Simulation summary

We ran optPBE-vdW on LaVSe₄ (space group I4₁/a) and found that its elastic Debye temperature is 175.2 K.